DFT results

formula  symmetry  functional  result
Ba₂Sc₂O₅  P4/mbm  r2SCAN  density 5.23 g/cm³; energy above competing phases 22 meV/atom; cohesive energy 6.35 eV/atom
Rb₅Ti₁₂N₁₈  P2/m  r2SCAN  density 4.72 g/cm³; energy above competing phases 29 meV/atom; cohesive energy 5.55 eV/atom; states at Fermi level 0.25 per eV per atom
Ba10Zr4TiS20  I4/m  vdW-DF3-opt2  density 4.28 g/cm³; energy above competing phases 5 meV/atom
BaAl₄S₇  Pmn2₁  r2SCAN  density 2.82 g/cm³; energy above competing phases -1 meV/atom; cohesive energy 4.62 eV/atom
LiNi₁₅Th₁₆N₃₂  I4/m  r2SCAN  density 10.24 g/cm³; energy above competing phases 30 meV/atom; cohesive energy 6.07 eV/atom; states at Fermi level 0.34 per eV per atom
GeSiS3  P1  r2SCAN  density 2.51 g/cm³; energy above competing phases 39 meV/atom; cohesive energy 4.00 eV/atom
Rb12AgU5Br36  P-1  r²SCAN+U  density 4.29 g/cm³; energy above competing phases 11 meV/atom
CsNi₂SiAsO₇  R3̄  r²SCAN+U+rVV10  density 4.85 g/cm³
RbCdSF  P6₃mc  r²SCAN+rVV10  density 4.17 g/cm³; energy above competing phases 36 meV/atom; cohesive energy 3.35 eV/atom
KNa₂AuO₂  Ibam  r2SCAN  density 5.30 g/cm³; energy above competing phases 55 meV/atom; cohesive energy 3.17 eV/atom
DyPdSb  Pnma  r2SCAN  density 9.83 g/cm³; energy above competing phases 99 meV/atom; states at Fermi level 0.06 per eV per atom
NbXeF₇  P1̄  r²SCAN+rVV10  density 3.97 g/cm³; energy above competing phases 13 meV/atom; cohesive energy 3.90 eV/atom
BiSb2AsO6  P-1  r2SCAN  density 6.01 g/cm³; cohesive energy 4.08 eV/atom
Pb₃Bi₂₄ThTe₂₀Se₅S₃  Cm  r2SCAN  density 7.71 g/cm³; energy above competing phases 63 meV/atom; cohesive energy 2.77 eV/atom; states at Fermi level 0.26 per eV per atom
Lu16Zr15O52(BO3)F  Pm  r2SCAN  density 6.13 g/cm³; energy above competing phases 146 meV/atom; cohesive energy 7.26 eV/atom
LiAg₂₄Ca₇F₄₈  Cm  r2SCAN  density 5.02 g/cm³; energy above competing phases 67 meV/atom; cohesive energy 3.61 eV/atom